Simulation summary

According to GGA-PBE, the (110) surface of Nb in Im-3m (4.7 Å film) has a surface energy per unit area of 2.1 J m-2. Measurements on Nb (Im-3m) find a mean surface energy of 2.1 J/m² (high temperature, printed temperature unit doubtful). According to GGA-PBE, the (001) facet of GeTe in Pnma (8.5 Å film) has a surface energy per unit area of 0.2 J m-2. At the r²SCAN level, the (100) surface of Sr2TiSnO6 in P4/mbm (8.5 Å film) shows a surface energy per unit area of 1.3 J m-2. At the MACE-MPA-0 (machine-learned potential) level, the (100) facet of PdNiGeSi in Pmn2_1 (6.7 Å film) shows a surface energy per unit area of 1.3 J m-2. At the PET-OMat-S (machine-learned potential) level, the (100) facet of ordered PbS0.5Se0.25Te0.25 in C2/m (7.0 Å film) shows a surface energy per unit area of 0.5 J m-2. At the EAM (force field) level, the (100) facet of Ni3Fe in Pmmn (4.0 Å film) shows a surface energy per unit area of 1.6 J m-2. According to CHGNet 0.3.0 (machine-learned potential), the (0001) facet of corundum-type In2O3 (9.8 Å film) has a surface energy per unit area of 0.8 J m-2. According to GGA-PBEsol, the (010) facet of ordered Hf0.5Ti0.5O2 in P2_1/m (7.3 Å film) (remark: doubtful: it includes the strain energy of another functional's geometry) has a surface energy per unit area of 0.7 J m-2. At the r2SCAN+rVV10 level, the (001) surface of TiGeSi in C2/c (6.5 Å film) (remark: doubtful: it includes the strain energy of another functional's geometry) shows a surface energy per unit area of 2.0 J m-2. According to EAM (force field), the (10-10) facet of D019 MoCo3 (13.3 Å film) has a surface energy per unit area of 1.8 J m-2. According to r²SCAN, the (100) facet of GaAl5As6 in C2/m (6.7 Å film) (remark: doubtful: it includes the strain energy of another functional's geometry) has a surface energy per unit area of 0.6 J m-2. At the MACE-MPA-0 (machine-learned potential) level, the (001) surface of karrooite (MgTi2O5) in Cmcm (5.0 Å film) shows a surface energy per unit area of 1.2 J m-2. At the r2SCAN+rVV10 level, the (11-20) facet of Ti4CrFe2Ni in R3m (8.5 Å film) (remark: doubtful: it includes the strain energy of another functional's geometry) shows a surface energy per unit area of 2.9 J m-2. At the r2SCAN+SOC level, the (100) facet of Ag2CuSn in P2_1/m (4.9 Å film) (remark: doubtful: it includes the strain energy of another functional's geometry) shows a surface energy per unit area of 0.7 J m-2. According to rVV10, the (010) facet of TiVSi4 in Amm2 (3.5 Å film) (remark: doubtful: it includes the strain energy of another functional's geometry) has a surface energy per unit area of 2.0 J m-2. At the LDA level, the (11-20) facet of CoAg in P-6m2 (8.0 Å film) (remark: doubtful: it includes the strain energy of another functional's geometry) shows a surface energy per unit area of 1.6 J m-2. According to PBE+D3(BJ), the (11-20) surface of CdZn3O4 in P3m1 (6.6 Å film) (remark: doubtful: it includes the strain energy of another functional's geometry) has a surface energy per unit area of 1.0 J m-2. At the WC level, the (001) facet of rock-salt LaP in Fm-3m (18.1 Å film) (remark: doubtful: it includes the strain energy of another functional's geometry) shows a surface energy per unit area of 0.7 J m-2. According to GGA-PBEsol, the (11-20) facet of PdCoO2 delafossite (5.7 Å film) (remark: doubtful: it includes the strain energy of another functional's geometry) has a surface energy per unit area of 1.8 J m-2. At the PBEsol+U level, the (11-20) facet of ordered ZnSe0.5Te0.5 in P3m1 (8.3 Å film) (remark: doubtful: it includes the strain energy of another functional's geometry) shows a surface energy per unit area of 0.3 J m-2. According to GGA-PBE, the (111) facet of CaCl2 in Fm-3m (7.6 Å film) has a surface energy per unit area of 0.1 J m-2. At the GGA-PBEsol level, the (10-10) facet of B4 MgO (14.3 Å film) shows a surface energy per unit area of 1.4 J m-2. When MgO (Fm-3m) is measured, the surface energy is 1.2 J/m² (298 K). At the GGA-PBEsol level, the (001) facet of TiB in Pnma (4.5 Å film) shows a surface energy per unit area of 3.3 J m-2. At the GGA-PBE level, the (010) surface of NiCu2 in Immm (9.0 Å film) shows a surface energy per unit area of 1.7 J m-2. At the PET-OMat-S (machine-learned potential) level, the (10-11) surface of AuAg in R-3m (7.5 Å film) shows a surface energy per unit area of 0.8 J m-2. According to MACE-MPA-0 (machine-learned potential), the (100) surface of ThNi2P2 in P4/nmm (4.1 Å film) has a surface energy per unit area of 1.1 J m-2. According to GGA-PBEsol, the (11-20) facet of beta-CaGe2 (8.0 Å film) has a surface energy per unit area of 0.9 J m-2. At the GGA-PBE level, the (11-20) facet of ordered In0.5Ga0.5As0.5Sb0.5 in P3m1 (6.6 Å film) shows a surface energy per unit area of 0.3 J m-2. According to GGA-PBEsol, the (010) surface of Pb3GeSn2 in Imm2 (7.0 Å film) has a surface energy per unit area of 0.5 J m-2. At the GGA-PBE level, the (100) facet of VWSi4 in C2/m (11.8 Å film) shows a surface energy per unit area of 2.3 J m-2. According to PET-MAD-S 1.6 (machine-learned potential), the (100) facet of PtPdSi2 in Pmn2_1 (7.1 Å film) has a surface energy per unit area of 1.5 J m-2. At the RPBE level, the (100) facet of o-HfO2 in Pca2_1 (10.4 Å film) (remark: doubtful: it includes the strain energy of another functional's geometry) shows a surface energy per unit area of 0.8 J m-2.